Calculated properties

WO3 (space group P4/nmm) by PET-MAD-S 1.6 (machine-learned potential) -> compression modulus 147 GPa [experiment: WO3 (P21/c): bulk modulus = 27 GPa]
MnFe₂ (space group C2/m) by MACE-MPA-0 (machine-learned potential) (remark: doubtful) -> compression modulus 122 GPa
InTi₂S₄I (space group P4/mmm) by DFT (PBE) -> compression modulus 53 GPa
alpha′-Ag3In (space group Pm-3m) by PET-OMAD-S (machine-learned potential) -> compression modulus 94 GPa
Ag₂SeTe (space group R3̄m) by PET-OMat-S (machine-learned potential) -> compression modulus 64 GPa
Fe6PtNi5 (space group P4/mmm) by PET-OMat-S (machine-learned potential) -> compression modulus 99 GPa
In4AsP3 (space group P-43m) by r2SCAN meta-GGA -> compression modulus 65 GPa
Mg₂Zn₅O₇ (space group Cm) by rigid-ion Morse (force field) -> compression modulus 142 GPa
HfNb₃Si₄ (space group Pm) by PET-OMat-S (machine-learned potential) -> compression modulus 178 GPa
cubic perovskite potassium bismuthate (space group Pm3̄m) by DFT (PBEsol) -> compression modulus 95 GPa
thallium lead iodide (TlPbI₃) (space group Pm3̄m) by DFT (PBE) -> compression modulus 15 GPa
In₂AlPSb₂ (space group P3m1) by PBE+D4 -> compression modulus 52 GPa